Calculated properties

Task: estimate the LAK on r2SCAN geometries result for a Zn atom (bonded to 4 O at 1.86 to 2.21 Å) in Ga-Zn-O in the amorphous phase (Ga:Zn at. ratio 1:5) (defect-free, melt-quenched sample 4) (remark: such values missed their lab check; a learned potential made the glass).
Answer: quadrupole coupling C_Q of ⁶⁷Zn 49.9 MHz

Task: estimate the optB88-vdW//rev-vdW-DF2 result for the reaction N2H4* → 2 NH2* on Rh(211) precovered with 1.7 hfac per nm² (1.78 nm² cell, hfac: hexafluoroacetylacetonate) (remark: not checked against measurements; the layer rearranges into a higher form than its reference, and a lower one may exist; the layer has a lower arrangement that the search missed; the search may have missed a lower arrangement of the layer).
Answer: reaction energy (each species adsorbed separately) -1.66 eV

Task: estimate the RPBE ΔSCF on r2SCAN+rVV10 geometries result for a Cl atom (bonded to 3 Ta of the surface) of reacted AlMe2Cl (split into C2H5Al (on Ta), H (on Ta) and Cl (on Ta)) on clean Ta(110) (surface concentration Γ = 0.81 nm⁻²) (remark: not checked against measurements; other products may be lower).
Answer: core-level Cl 2p3/2 binding-energy shift (relative to Cl bonded to Al in gaseous AlMe2Cl, after adding the adsorbate-free surface's work function) -0.87 eV

Q: What does ωB97M-V/SMD//B3LYP-D4 give for the aqueous cleavage of the Si-O bond of Si(OH)2F-OSi(OH)3 (a cluster model of SiO2) by acid hydrolysis with H3O⁺ (2 further explicit waters, etchant at 1 mol/L, associative path) (remark: this method missed its lab check; probably too high, as the hydronium must stay beside the bond)?
A: The Gibbs energy barrier at 25 °C (largest rise from the reactants or any minimum reached first) is 83.0 kJ/mol, the log10 of the Eyring rate per bond in s⁻¹ (25 °C, 1 mol/L of etchant) is -1.7 and the log10 of the second-order Eyring rate constant per bond in L mol⁻¹ s⁻¹ (25 °C, dilute limit) is -1.7.

Task: estimate the rev-vdW-DF2 result for a 6-atom Pt cluster on β-Si3N4(10-10) with 4.5 NH2 and 4.5 NH per nm² (lowest form found, unreacted with the surface) (remark: the same calculation in r2SCAN+rVV10 missed its lab check; a lower flat form between the capping groups may have been missed; rests on an intact structure that is metastable against reacting with the surface; the flat form isn't level).
Answer: energy per atom relative to the bulk metal 1.61 eV, energy to split into adsorbed clusters of 4 and 2 atoms 2.84 eV and energy to split into adsorbed clusters of 3 and 3 atoms 2.00 eV

Task: estimate the HSE06 on r2SCAN+rVV10 geometries result for HfO2, tetragonal, S.G. P42/nmc, cation sites 6.25% Mg and 6.25% W (fully relaxed, single Hf28Mg2W2O64 SQS) (remark: not checked against measurements; the tetragonal cell is distorted, and is tetragonal only on average).
Answer: calculated band gap (counting any defect levels) 4.3 eV

Task: estimate the r2SCAN+rVV10 result for a loss peak (mostly the umbrella of CH3 bonded to three Ru) in the infrared difference spectrum (after less before, reacting groups only, field normal to the surface, 20 cm-1 line width) of the step AlMe2* → AlMe* + Me* (earlier: AlMe3 monomer dissociates at its bond to Me) on clean Ru(0001) (computational cell 1.0 nm² in area) (remark: such values missed their lab check in r2SCAN+rVV10; one Me had left the Al atom beforehand, which the equation doesn't show; other bonds also changed, which the equation doesn't show; the product may have lower forms).
Answer: harmonic wavenumber 1190 cm-1

Task: estimate the binary-encounter-Bethe (BEB) theory on G0W0 levels//ωB97X-D3(BJ) result for gaseous NbO(OMe)3 (name: trimethoxooxoniobium) (remark: not checked against measurements).
Answer: total electron-impact ionization cross section at 100 eV 20.4 Å², total electron-impact ionization cross section at 200 eV 17.0 Å², total electron-impact ionization cross section at 500 eV 10.3 Å² and total electron-impact ionization cross section at 1000 eV 6.33 Å²

Task: estimate the DD-PBE0 on HSE06 geometries result for an iron-for-silicon substitution (Fe(Si)) in 3C-SiC (3C polytype, charge +2, spin 1, about Td symmetry, nucleus: Si with 4 C at 1.87 to 1.92 Å, 3.11 Å from the atom with the most spin, mean of 12 alike) (remark: may be spin-contaminated; the isotropic part lacks core polarization).
Answer: isotropic ²⁹Si hyperfine coupling a -12.1 MHz and axial ²⁹Si hyperfine coupling b (A∥ = a + 2b) -1.37 MHz

Task: estimate the HSE06 at r2SCAN's lattice result for a carbon-for-oxygen substitution paired with a lanthanum-for-hafnium substitution (C(O)–La(Hf)) in monoclinic HfO2 (P21/c) (charge 0, at a 4-fold site of O, C1 symmetry, local vibrational mode: the highest of 2, mainly a stretch of O-C) (remark: its lab check passed, but had no case like this).
Answer: harmonic wavenumber 1078 cm-1

Task: estimate the r2SCAN + Landauer transport result for O at the Σ9 (114)[1-10] symmetric tilt grain boundary in fcc Ir (substituting for Ir, 0.8 solute atoms per nm²) (remark: this method missed its lab check on pure metals' clean boundaries; a lower structure may exist; may not be converged).
Answer: specific resistance added to the clean boundary's 0.027 fΩ m², specific resistance 0.577 fΩ m², mean electron reflection probability 54.1 % and Landauer conductance per area 0.9377 ×10¹⁵ S/m²

Task: estimate the rev-vdW-DF2//r2SCAN+rVV10 result for the etch reaction LaCl3(s) + SMe2(g) → LaCl3(SMe2)(g) of solid LaCl3 (P63/m) (remark: only r2SCAN+rVV10 has a lab check's verdict).
Answer: overall reaction energy per atom removed 2.14 eV